Q: What does transition-state theory on ωB97M-V//r2SCAN+rVV10 give for the reaction [C6H5N]H* + Ru(EtCp)2 → [C6H5N]Ru(EtCp)* + EtCpH (Ru(EtCp)2 = bis(ethylcyclopentadienyl)ruthenium) at a full inhibitor layer of aniline (bound by aniline + OH* → C6H6N* + H2O; 4.6 per nm²) on hydroxylated (-111) surface of monoclinic HfO2 with terminal and bridging OH coverages of 2.3 and 2.3 nm⁻², respectively (1.31 nm² supercell, gas pressure 10 Pa) (remark: not checked against measurements; from a constrained structure, not a true saddle; the final products' energy is unknown; with estimated vibrations)?
A: The common logarithm of the net per-site reaction rate in s⁻¹ at 150 °C, competition from other reactions ignored is -121.6, the common logarithm of the net per-site reaction rate in s⁻¹ at 250 °C, competition from other reactions ignored is -98.6 and the common logarithm of the net per-site reaction rate in s⁻¹ at 350 °C, competition from other reactions ignored is -82.9.

Q: What does transition-state theory on optB88-vdW//r2SCAN+rVV10 give for the reaction [C4H11Si]* + Ru(tmm)(CO)3 → [C4H11Si]Ru(tmm)(CO)2* + CO (Ru(tmm)(CO)3 = tricarbonyl(trimethylenemethane)ruthenium) at a full inhibitor layer of butylsilane (bound by SiH3(nBu) → SiC4H11* + ½ H2; 5.6 per nm²), less one molecule per cell, on bare TiN(100) (1.78 nm² cell, gas at 10 Pa) (remark: not checked against measurements; from a constrained structure, not a true saddle; the final products' energy is unknown; with estimated vibrations)?
A: The common logarithm of the net per-site reaction rate in s⁻¹ at 150 °C, competition from other reactions ignored is -50.5, the common logarithm of the net per-site reaction rate in s⁻¹ at 250 °C, competition from other reactions ignored is -41.3 and the common logarithm of the net per-site reaction rate in s⁻¹ at 350 °C, competition from other reactions ignored is -35.1.